Calculated properties

At the LC-ωPBE level, a Sn atom occupying a Ge lattice site (SnGe) in Ag2ZnGeSe4 [I-4] (site fraction 1/5) shows a theoretical widest band gap in the vicinity of the Fermi level of 6.098 eV and a theoretical HOMO-LUMO energy gap ΔE_HL of 6.098 eV.